## gas-phase reaction InCpCl2 → InCpCl + Cl
a collision-limit estimate on r2SCAN-D4//PBE0-D3(BJ) results
remark: not checked against measurements
maximum possible log10 k∞ at 200 °C, k∞ in s⁻¹: -21.6
maximum possible log10 k∞ at 300 °C, k∞ in s⁻¹: -14.8
maximum possible log10 k∞ at 400 °C, k∞ in s⁻¹: -10.1

## gas-phase reaction ZnCl(OtBu) → ZnCl + OtBu
a collision-limit estimate on r2SCAN-D4//PBE0-D3(BJ) results
remark: not checked against measurements
maximum possible log10 k∞ at 200 °C, k∞ in s⁻¹: -18.7
maximum possible log10 k∞ at 300 °C, k∞ in s⁻¹: -12.2
maximum possible log10 k∞ at 400 °C, k∞ in s⁻¹: -7.6

## gas-phase reaction SnF3 → SnF2 + F
a collision-limit estimate on PBE0-D3(BJ) results
remark: not checked against measurements
maximum possible log10 k∞ at 200 °C, k∞ in s⁻¹: -11.5
maximum possible log10 k∞ at 300 °C, k∞ in s⁻¹: -6.6
maximum possible log10 k∞ at 400 °C, k∞ in s⁻¹: -3.2

## gas-phase reaction Ti(NHtBu)(OMe)3 → Ti(OMe)3 + NHtBu
a collision-limit estimate on CCSD(T)//PBE0-D3(BJ) results
remark: not checked against measurements
maximum possible log10 k∞ at 200 °C, k∞ in s⁻¹: -14.8
maximum possible log10 k∞ at 300 °C, k∞ in s⁻¹: -8.4
maximum possible log10 k∞ at 400 °C, k∞ in s⁻¹: -3.9

## gas-phase reaction Li(NH2) → Li + NH2
a collision-limit estimate on PBE0-D3(BJ) results
remark: not checked against measurements
maximum possible log10 k∞ at 200 °C, k∞ in s⁻¹: -15.2
maximum possible log10 k∞ at 300 °C, k∞ in s⁻¹: -9.8
maximum possible log10 k∞ at 400 °C, k∞ in s⁻¹: -6.0

## gas-phase reaction MoCl5(AsH3) → MoCl5 + AsH3
a collision-limit estimate on ωB97M(2)//PBE0-D3(BJ) results
remark: not checked against measurements
maximum possible log10 k∞ at 200 °C, k∞ in s⁻¹: 10.8
maximum possible log10 k∞ at 300 °C, k∞ in s⁻¹: 11.8
maximum possible log10 k∞ at 400 °C, k∞ in s⁻¹: 12.5

## gas-phase reaction Zr(SiMe3)Cl3 → ZrCl3 + SiMe3
a collision-limit estimate on PBE0-D3(BJ) results
remark: not checked against measurements
maximum possible log10 k∞ at 200 °C, k∞ in s⁻¹: -6.1
maximum possible log10 k∞ at 300 °C, k∞ in s⁻¹: -1.6
maximum possible log10 k∞ at 400 °C, k∞ in s⁻¹: 1.5

## gas-phase reaction MoO2Cl2(NMe3) → MoO2Cl2 + NMe3
a collision-limit estimate on r2SCAN-D4//PBE0-D3(BJ) results
remark: not checked against measurements
maximum possible log10 k∞ at 200 °C, k∞ in s⁻¹: 10.1
maximum possible log10 k∞ at 300 °C, k∞ in s⁻¹: 11.6
maximum possible log10 k∞ at 400 °C, k∞ in s⁻¹: 12.7

## the gas-phase reaction SiMe3(NH2) → SiMe3 + NH2
a collision-limit estimate on ωB97M-V//PBE0-D3(BJ) results
remark: not checked against measurements
maximum possible log10 k∞ at 200 °C, k∞ in s⁻¹: -32.8
maximum possible log10 k∞ at 300 °C, k∞ in s⁻¹: -24.0
maximum possible log10 k∞ at 400 °C, k∞ in s⁻¹: -17.8

## gas-phase reaction TiEt2 → TiEt + Et
a collision-limit estimate on CCSD(T)//PBE0-D3(BJ) results
remark: not checked against measurements; a ground state's spin is unsure
maximum possible log10 k∞ at 200 °C, k∞ in s⁻¹: -9.1
maximum possible log10 k∞ at 300 °C, k∞ in s⁻¹: -4.1
maximum possible log10 k∞ at 400 °C, k∞ in s⁻¹: -0.6

## gas-phase reaction Hf(SiMe3)Cl3 → HfCl3 + SiMe3
a collision-limit estimate on ωB97M-V//PBE0-D3(BJ) results
remark: not checked against measurements
maximum possible log10 k∞ at 200 °C, k∞ in s⁻¹: -9.5
maximum possible log10 k∞ at 300 °C, k∞ in s⁻¹: -4.5
maximum possible log10 k∞ at 400 °C, k∞ in s⁻¹: -1.0

## gas-phase reaction In(acnac) → In + acnac, acnac: 4-methylamino-3-penten-2-onato
a collision-limit estimate on ωB97M(2)//PBE0-D3(BJ) results
remark: not checked against measurements; spin-orbit coupling is treated only roughly
maximum possible log10 k∞ at 200 °C, k∞ in s⁻¹: -21.8
maximum possible log10 k∞ at 300 °C, k∞ in s⁻¹: -15.0
maximum possible log10 k∞ at 400 °C, k∞ in s⁻¹: -10.3

## gas-phase reaction SnMe3(dmae) → SnMe3 + dmae, dmae: 2-dimethylaminoethoxo
a collision-limit estimate on ωB97M(2)//PBE0-D3(BJ) results
remark: not checked against measurements
maximum possible log10 k∞ at 200 °C, k∞ in s⁻¹: -19.5
maximum possible log10 k∞ at 300 °C, k∞ in s⁻¹: -12.6
maximum possible log10 k∞ at 400 °C, k∞ in s⁻¹: -7.7

## gas-phase reaction TeCl(SH) → TeCl + SH
a collision-limit estimate on ωB97M(2)//PBE0-D3(BJ) results
remark: not checked against measurements; spin-orbit coupling is treated only roughly
maximum possible log10 k∞ at 200 °C, k∞ in s⁻¹: -7.9
maximum possible log10 k∞ at 300 °C, k∞ in s⁻¹: -3.7
maximum possible log10 k∞ at 400 °C, k∞ in s⁻¹: -0.7

## the gas-phase reaction TaF2(OH)3 → TaF2(OH)2 + OH
a collision-limit estimate on PBE0-D3(BJ) results
remark: not checked against measurements
maximum possible log10 k∞ at 200 °C, k∞ in s⁻¹: -32.8
maximum possible log10 k∞ at 300 °C, k∞ in s⁻¹: -23.9
maximum possible log10 k∞ at 400 °C, k∞ in s⁻¹: -17.6

## gas-phase reaction ZrCl4(OH2) → ZrCl4 + H2O
a collision-limit estimate on CCSD(T)//PBE0-D3(BJ) results
remark: not checked against measurements
maximum possible log10 k∞ at 200 °C, k∞ in s⁻¹: 9.7
maximum possible log10 k∞ at 300 °C, k∞ in s⁻¹: 10.7
maximum possible log10 k∞ at 400 °C, k∞ in s⁻¹: 11.5

## gas-phase reaction Zr(NiPr2)4 → Zr(NiPr2)3 + NiPr2
a collision-limit estimate on r2SCAN-D4//PBE0-D3(BJ) results
remark: not checked against measurements; the functionals disagree widely
maximum possible log10 k∞ at 200 °C, k∞ in s⁻¹: -10.6
maximum possible log10 k∞ at 300 °C, k∞ in s⁻¹: -5.0
maximum possible log10 k∞ at 400 °C, k∞ in s⁻¹: -1.0

## gas-phase reaction Fe(cod)(CO)3 → Fe(CO)3 + cod, cod: 1,5-cyclooctadiene
a collision-limit estimate on r2SCAN-D4//PBE0-D3(BJ) results
remark: not checked against measurements
maximum possible log10 k∞ at 200 °C, k∞ in s⁻¹: -3.2
maximum possible log10 k∞ at 300 °C, k∞ in s⁻¹: 1.1
maximum possible log10 k∞ at 400 °C, k∞ in s⁻¹: 4.1

## gas-phase reaction Ru(EtCp)Et(CO)2 → RuEt(CO)2 + EtCp
a collision-limit estimate on CCSD(T)//PBE0-D3(BJ) results
remark: not checked against measurements
maximum possible log10 k∞ at 200 °C, k∞ in s⁻¹: -22.7
maximum possible log10 k∞ at 300 °C, k∞ in s⁻¹: -15.0
maximum possible log10 k∞ at 400 °C, k∞ in s⁻¹: -9.7

## gas-phase reaction Ni(mmp)2 → Ni(mmp) + mmp, mmp: 1-methoxy-2-methyl-2-propoxo
a collision-limit estimate on r2SCAN-D4//PBE0-D3(BJ) results
remark: not checked against measurements
maximum possible log10 k∞ at 200 °C, k∞ in s⁻¹: -25.0
maximum possible log10 k∞ at 300 °C, k∞ in s⁻¹: -16.9
maximum possible log10 k∞ at 400 °C, k∞ in s⁻¹: -11.3

## the gas-phase reaction AlMeCl2(NH2Me) → AlMeCl2 + MeNH2
a collision-limit estimate on PBE0-D3(BJ) results
remark: not checked against measurements
maximum possible log10 k∞ at 200 °C, k∞ in s⁻¹: 1.6
maximum possible log10 k∞ at 300 °C, k∞ in s⁻¹: 4.5
maximum possible log10 k∞ at 400 °C, k∞ in s⁻¹: 6.5

## gas-phase reaction Rh(Me-amd)3 → Rh(Me-amd)2 + Me-amd, Me-amd: N,N'-dimethylacetamidinato
a collision-limit estimate on r2SCAN-D4//PBE0-D3(BJ) results
remark: not checked against measurements
maximum possible log10 k∞ at 200 °C, k∞ in s⁻¹: -4.7
maximum possible log10 k∞ at 300 °C, k∞ in s⁻¹: -0.2
maximum possible log10 k∞ at 400 °C, k∞ in s⁻¹: 2.9

## the gas-phase reaction Mg(OEt)2 → Mg(OEt) + OEt
a collision-limit estimate on ωB97M-V//PBE0-D3(BJ) results
remark: not checked against measurements
maximum possible log10 k∞ at 200 °C, k∞ in s⁻¹: -24.3
maximum possible log10 k∞ at 300 °C, k∞ in s⁻¹: -16.7
maximum possible log10 k∞ at 400 °C, k∞ in s⁻¹: -11.4

## gas-phase reaction MgCp(NEtMe) → MgCp + NEtMe
a collision-limit estimate on ωB97M(2)//PBE0-D3(BJ) results
remark: not checked against measurements
maximum possible log10 k∞ at 200 °C, k∞ in s⁻¹: -12.8
maximum possible log10 k∞ at 300 °C, k∞ in s⁻¹: -7.4
maximum possible log10 k∞ at 400 °C, k∞ in s⁻¹: -3.6